DFT results

At the DFT (r2SCAN) level, Sn3Ti16CuO40 [P1] shows a bulk elastic modulus of 199 GPa.
According to DFT (r2SCAN), Sn3Ag3Ge2P6 [I-43m] has a bulk elastic modulus of 63 GPa.